Computed values

Within DFT-r2SCAN, a neutral missing Cu atom (VCu) (next to 5 Cu and 7 Pt) in Pt2Cu (space group No. 156) (36-atom supercell) is found to have a mean outward shift of the defect site's first shell of neighbours of -0.018 Å and a largest shift of a host atom of 0.032 Å.
Sb substituting for Sn (SbSn) in fluorite-type PtSn2 (space group No. 225) (site fraction 1/16) was studied in rev-vdW-DF2, where its density of states within about 0.4 eV of the Fermi level equals 0.395 states/eV per atom.
Within DFT-r2SCAN, the CaAgGe2 (110) surface (space group No. 62) (9.2 Å slab) is found to have a mean distance to the nearest neighbour of 2.632 Å, a distance between the film's outermost nuclei of 9.333 Å and a shortest distance between two atoms of 2.388 Å.
Within DFT-PBEsol, the V2Mn3CoSi2 (11-20) surface (space group No. 160) (5.9 Å slab) (remark: doubtful) is found to have a net magnetic moment of 0.36 μB/atom.
Within rev-vdW-DF2, Sc2TiRu3Si3 (space group No. 38) is found to have a density of states within about 0.2 eV of the Fermi level of 0.375 states/eV per atom.
Within PET-MAD-S 1.6 (machine-learned potential), B substituting for N (BN) in Hf3AlN (space group No. 63) (site fraction 1/6) is found to have a substitution energy of 2.99 eV.
Within rev-vdW-DF2, Sn substituting for Mg (SnMg) in Ba2MgPtO6 (space group No. 225) (site fraction 1/4) (remark: doubtful: it includes the strain energy of another functional's geometry) is found to have a substitution energy of 1.96 eV.
A freestanding sheet of HfSSe (space group No. 12) (layer count 5) was studied in HSE06+D3(BJ), where its mean electron effective mass equals 0.37 m_e.
Rh substituting for Ir (RhIr) in ErIr2Si2 (space group No. 139) (Rh doping level: 25%) was studied in DFT-PBEsol, where its lattice constant a equals 4.032 Å, its lattice constant c equals 9.911 Å, its mean distance from the doped site to its 4 nearest neighbours equals 2.377 Å and its change in volume per atom equals -0.264 %.
A neutral O interstitial defect (O(i)) in BaSrZn2 (space group No. 123) (32-atom supercell) was studied in DFT-HSE06, where its density of states within about 0.4 eV of the Fermi level equals 0.646 states/eV per atom.
N substituting for O (NO) (5-fold site) in CaPdO3 (space group No. 63) (site fraction 1/30) was studied in DFT-r2SCAN, where its computed widest gap near the Fermi level equals 1.081 eV and its computed gap between filled and empty levels equals 1.081 eV.
MgPt2Al2 (space group Pmmn) was studied in DFT-r2SCAN, where its lattice constant b equals 4.289 Å, its density equals 9.386 g/cm³, its mean distance to the nearest neighbour equals 2.576 Å and its mean distance from Al to its 4 nearest neighbours equals 2.591 Å.
The (100) surface of AgHg2AlSe4 (space group I-42m) (12.0 Å film) was studied in DFT-r2SCAN, where its computed smallest direct gap equals 1.347 eV.
the Ba2Bi2S5 (100) surface (space group No. 12) (11.8 Å slab) was studied in DFT-r2SCAN, where its computed band gap equals 1.57 eV.
Within DFT-HSE06, Sc substituting for Hf in HfTaB4 (space group P6/mmm) (1 in 4) is found to have a substitution energy of -0.59 eV.
Within GAM, the RuCo6 (10-11) surface (space group No. 148) (12.4 Å slab) is found to have a work function of 4.13 eV.
Within DFT-r2SCAN, a neutral Ba vacancy in BaCaCdSb2 (space group Cmc21) (30-atom cell, from the pure elements) is found to have a formation energy of 4.35 eV.
A neutral F interstitial defect (F(i)) in SnSiO4 (space group No. 65) (24-atom supercell) was studied in DFT-HSE06, where its computed widest gap near the Fermi level equals 3.241 eV, its computed gap between filled and empty levels equals 3.241 eV, its net spin moment of the cell equals 1 μB and its largest spin moment on one atom equals 0.695 μB.
Ti3Ir2NiAl3 (space group No. 189) was studied in HSE03 (remark: doubtful: the average over energy may be far from the value at the Fermi level itself, and can even change the other way), where its density of states within about 0.4 eV of the Fermi level equals 0.210 states/eV per atom.
Within DFT-r2SCAN, a neutral missing P atom (VP) (site 6 of 6) in In7P6Sb (space group No. 1) (28-atom supercell) is found to have a mean outward shift of the defect site's first shell of neighbours of -0.169 Å and a largest shift of a host atom of 0.587 Å.
PtCuAl6 (space group No. 47) was studied in PET-OMAD-S (machine-learned potential), where its shear modulus (Hill average) equals 36.80 GPa, its Young's modulus (Hill average) equals 98.74 GPa and its Poisson's ratio (Hill average) equals 0.342.
the Ag2CuIn4 (110) surface (space group No. 12) (12.2 Å slab) was studied in DFT-HSE06, where its computed band gap equals 0.00 eV.
the MgScPtAu (110) surface (space group No. 216) (6.9 Å slab) was studied in MS0, where its work function equals 3.99 eV.
Bi substituting for Ge (BiGe) (site 2 of 3) in Nb2W2Ge3Si5 (space group No. 25) (site fraction 1/6) was studied in DFT-r2SCAN, where its lattice constant a equals 4.690 Å, its lattice constant b equals 4.694 Å, its lattice constant c equals 8.194 Å, its mean distance from the doped site to its 10 nearest neighbours equals 2.798 Å and its change in volume per atom equals 3.117 %.
the Sc5GaTe4 (110) surface (space group No. 87) (12.9 Å slab) was studied in DFT-r2SCAN, where its mean distance to the nearest neighbour equals 2.769 Å, its distance between the film's outermost nuclei equals 12.02 Å and its shortest distance between two atoms equals 2.588 Å.
the Ba2Fe2OSe2F2 (100) surface (space group No. 139) (4.1 Å slab) was studied in DFT-HSE06, where its largest spin moment on one atom equals 3.455 μB.
Within DFT-PBEsol, a neutral O interstitial defect (O(i)) in CoPdAs6 (space group No. 12) (pure-element reservoirs, 32-atom supercell) is found to have a formation energy of -0.91 eV.
Neutral Ga on the As site (GaAs) (site 4 of 6) in In2Ga5As6Sb (space group No. 160) (pure-element reservoirs, 42-atom supercell) was studied in SevenNet-l3i5 (machine-learned potential), where its formation energy equals 1.27 eV.
Sb substituting for Te (SbTe) (6-fold site) in Bi2Te3-type In2Te3 (site fraction 1/21) was studied in DFT (LDA), where its density of states within about 0.4 eV of the Fermi level equals 0.428 states/eV per atom.
Zr substituting for Ta (ZrTa) in HfTaAg (space group No. 129) (site fraction 1/8) was studied in optB88-vdW, where its density of states within about 0.4 eV of the Fermi level equals 0.832 states/eV per atom.
Se substituting for As in Cs2GeAs2 (space group Ibam) (1 in 12) was studied in DFT-PBEsol, where its computed gap between filled and empty levels equals 0.037 eV.
Within DFT-PBEsol, Ti2Cr2C3N (space group No. 166) is found to have a formation energy of -0.69 eV/atom.